Computed values

pristine Mo(110) compared to a-SiO₂ with a surface OH density of 4.1 per nm², initial uptake of MoCl5 after the inhibitor aniline (100 Pa; a full layer wherever it stays), partial pressure of the precursor: 10 Pa by transition-state theory on optB88-vdW//r²SCAN+rVV10 (no better than guessing on published processes) (remark: r2SCAN+rVV10 missed its lab check on sticking probabilities; first steps on ideal surfaces, not a film's selectivity; one patch of a glass that a learned potential made; the slab has a lower form; this approach missed its lab check on selectivity; uptake on SiO2 may be too low) → log10 of the uptake rate on Mo(110) over that on SiO2 (250 °C) 0.0, log10 of the uptake rate on Mo(110) over that on SiO2 (550 °C) -1.0